First-principles data

SnTiS3Se (Pm, No. 6) was studied in r2SCAN+D3(BJ), where its lowest zone-center optical phonon frequency (negative if imaginary) equals -78.87 1/cm.